DFT results

vdW-DF3-opt1 run on AgGaS2 (Pmn21), (100) surface, 7.8 Å film finished: E_vac − E_CBM = 4.5 eV
LAK run on AlGeO₃ (101̄0) surface (P3̄1m), 16.8 Å thick finished: E_vac − E_CBM = 3.0 eV